Q: What does RPBE + transition-state theory with a kT/h prefactor give for a non-defective Si-N bond near the interface of a nitrided SiO$_2$ layer on Si(110) (0.2 Å into the amorphous SiO2 from interface 1, total charge 0, reaction: Si-N + H2 → Si-H + H-N) (remark: one path at one site in one model; may include a change elsewhere in the stack; not checked against measurements)?
A: The log10 of the forward rate constant (s⁻¹) from the ZPE-corrected barrier at 125 °C is 0.6, the log10 of the forward rate constant (s⁻¹) from the ZPE-corrected barrier at 400 °C is 5.8, the log10 of the ZPE-corrected reverse rate constant in s⁻¹ at 125 °C is -7.6 and the log10 of the ZPE-corrected reverse rate constant in s⁻¹ at 400 °C is 1.0.

Q: What does ωB97M-V/SMD//B3LYP-D4 give for the aqueous cleavage of the Si-Si bond of Si(OH)2-Si on an edge of a ten-atom cage cut from silicon and capped with H, as on a (100) face (a cluster model of silicon) by acid hydrolysis with H3O⁺ (3 further explicit waters, etchant at 1 mol/L, direct path with no adduct) (remark: this method missed its lab check; in ωB97M-V/SMD it lies below a neighboring minimum, so is no barrier from that side; probably too high, as the hydronium must stay beside the bond)?
A: The ΔG‡ of TS2 (2 H transfers) measured from the separated reactants at 25 °C is 110.9 kJ/mol.

Task: estimate the HSE06 result for the ($\mathrm{Zr_{Al}}$–$\mathrm{Si_{Al}}$) defect complex in AlN (in its lowest form at each charge) (remark: not checked against measurements).
Answer: thermodynamic transition level ε(+1/0) relative to the valence band maximum at a hydrostatic volumetric strain of -1.5% 4.727 eV, thermodynamic transition level ε(+1/0) relative to the valence band maximum at a hydrostatic volumetric strain of +1.5% 4.688 eV, (+1/0) charge transition level above the VBM at -2% biaxial strain in the (001) plane 4.915 eV, (+1/0) charge transition level above the VBM at +2% biaxial strain in the (001) plane 4.494 eV, ε(+1/0) − E$_{VBM}$ for the lowest-energy orientation under [100] uniaxial stress at -1% strain 4.759 eV and ε(+1/0) − E$_{VBM}$ for the lowest-energy orientation under [100] uniaxial stress at +1% strain 4.675 eV

Task: estimate the HISS result for $\mathrm{Hf_{Y}}$ in bixbyite Y$_2$O$_3$ (on the Y site with 6 O neighbours at a mean 2.28 Å, net spin 1 μB at charge 0 and 0 μB at charge -1, in a metastable form at charge 0) (remark: a lower electronic state was found; the host also self-traps holes; such values missed their lab check).
Answer: E$_{em}$ for hole capture at q = -1 (vertical, if radiative) 4.74 eV